DFT results

crystal; system; method; remark; I 3d5/2 BE (vs. EF, one-point calibration to experiment) [eV]
bare Ru(0001) surface; "I atom (bonded to 3 Ru of the surface; one of 4 alike) of reacted SiI4 (split into Si (on Ru) and 4 × I (on Ru)), adsorbed at a surface density of 0.99 × 10¹⁴ per cm²"; PBEsol ΔSCF on r²SCAN+rVV10 geometries; "its lab check passed, but had no case like this; other products may be lower"; 619.95